ordered InP0.25Sb0.75 (P-4m2), at the lattice parameters of In4AsSb3; SevenNet-l3i5 (machine-learned potential); lowest zone-centre optic mode frequency (negative when imaginary) 33.82 cm^-1
GaBP2 (P-4m2); DFT (r2SCAN); lowest zone-centre optic mode frequency (negative when imaginary) 92.01 cm^-1
PtIn2 (Fm-3m); DFT-PBE; lowest zone-centre optic mode frequency (negative when imaginary) 128.5 cm^-1
Sr2ZrHfO6 (I4/m); SevenNet-l3i5 (machine-learned potential); lowest zone-centre optic mode frequency (negative when imaginary) -89.35 cm^-1
In2TeS (Fmmm); PET-MAD-S 1.6 (machine-learned potential); lowest zone-centre optic mode frequency (negative when imaginary) -45.24 cm^-1
Al2AgCu (P-6m2); EAM (force field) (remark: doubtful: it relaxed to a cell whose proportions differ from the given one's by over 8%); lowest zone-centre optic mode frequency (negative when imaginary) 55.58 cm^-1
InTe (Fm-3m), -1.2% biaxial strain in the (001) plane; DFT-PBEsol; lowest zone-centre optic mode frequency (negative when imaginary) 75.88 cm^-1
SnPbHf2O6 (Amm2); DFT (LDA); lowest zone-centre optic mode frequency (negative when imaginary) -102.9 cm^-1
chalcopyrite silver aluminium selenide, +1.5% (110) biaxial strain; PET-MAD-S 1.6 (machine-learned potential); lowest zone-centre optic mode frequency (negative when imaginary) 33.92 cm^-1
Pb2TaSnO6 (Fm-3m); MACE-MPA-0 (machine-learned potential); lowest zone-centre optic mode frequency (negative when imaginary) -152.0 cm^-1
BaPbZr2O6 (Amm2); MACE-MPA-0 (machine-learned potential); lowest zone-centre optic mode frequency (negative when imaginary) -37.13 cm^-1
Ge3SiO8 (P2), +4.5% uniaxial strain along [100]; DFT-PBE; lowest zone-centre optic mode frequency (negative when imaginary) 180.7 cm^-1; orientationally averaged electronic relative permittivity εr,∞ 4.481; polarization-averaged long-wavelength refractive index 2.117
Sr2ZrRuO6 (I4/m); MACE-MPA-0 (machine-learned potential); lowest zone-centre optic mode frequency (negative when imaginary) -44.48 cm^-1
titanium orthosilicate (F-43m); PBE+rVV10L; lowest zone-centre optic mode frequency (negative when imaginary) -33.87 cm^-1
stannite CZTSe, +1.5% biaxial strain parallel to (100), zero out-of-plane strain; PET-MAD-S 1.6 (machine-learned potential); lowest zone-centre optic mode frequency (negative when imaginary) 62.93 cm^-1
InCuAl2O4 (P-6m2); DFT-PBE; lowest zone-centre optic mode frequency (negative when imaginary) 57.47 cm^-1
wurtzite Si0.5Ge0.5 (P63mc), +3.6% (0001) biaxial strain; DFT-PBEsol; lowest zone-centre optic mode frequency (negative when imaginary) 66.87 cm^-1
InGaAl2N4 (P-4m2); DFT-PBE; lowest zone-centre optic mode frequency (negative when imaginary) 116.9 cm^-1; orientationally averaged electronic relative permittivity εr,∞ 5.797; polarization-averaged long-wavelength refractive index 2.408
calcite-type aluminum orthoborate; DFT-PBEsol; lowest zone-centre optic mode frequency (negative when imaginary) 314.1 cm^-1
Ir2TlSn2 (P-3m1); PET-OMat-S (machine-learned potential); lowest zone-centre optic mode frequency (negative when imaginary) 54.56 cm^-1
HfZr (P-6m2), -1% biaxial strain in the (0001) plane; DFT (LDA); lowest zone-centre optic mode frequency (negative when imaginary) 69.70 cm^-1
Ti3MoSi4 (Pm); PET-MAD-S 1.6 (machine-learned potential); lowest zone-centre optic mode frequency (negative when imaginary) 165.2 cm^-1
Rb2KVO8 (I-42m); DFT-PBEsol; lowest zone-centre optic mode frequency (negative when imaginary) 46.25 cm^-1
magnesium germanium nitride (P3m1), under +4.5% shear between [1-100] and [0001]; DFT-PBE; lowest zone-centre optic mode frequency (negative when imaginary) 155.7 cm^-1
La3YO4Cl4 (I4mm); MACE-MPA-0 (machine-learned potential); lowest zone-centre optic mode frequency (negative when imaginary) 48.83 cm^-1
SiGe2C (P-4m2), +0.5% uniaxial strain parallel to [100]; DFT-PBEsol; lowest zone-centre optic mode frequency (negative when imaginary) 116.9 cm^-1
tetragonal silicon disulfide (I-42d); DFT-PBEsol; lowest zone-centre optic mode frequency (negative when imaginary) 114.4 cm^-1
MgCdPb2O6 (R3); PET-MAD-S 1.6 (machine-learned potential); lowest zone-centre optic mode frequency (negative when imaginary) 98.80 cm^-1
PbSi7C8 (P3m1), at a pressure of 20 GPa; DFT-PBEsol; lowest zone-centre optic mode frequency (negative when imaginary) 51.97 cm^-1
calcium fluoride (Fm-3m); PBE+D3(BJ); lowest zone-centre optic mode frequency (negative when imaginary) 244.3 cm^-1; orientationally averaged electronic relative permittivity εr,∞ 2.271; polarization-averaged long-wavelength refractive index 1.507; double refraction (ne − no) 0.000 [lab value: electronic permittivity 2.056 (at visible frequencies), refractive index 1.434 (average index); CaF2 (Fm-3m): size of the birefringence 0.0025 (evaporated film, from columnar microstructure, optic axis normal to film)]
WMoAgAl5 (P4/mmm); EAM (force field); lowest zone-centre optic mode frequency (negative when imaginary) 70.21 cm^-1
Mg3InGaO6 (R3m); SevenNet-l3i5 (machine-learned potential); lowest zone-centre optic mode frequency (negative when imaginary) 60.02 cm^-1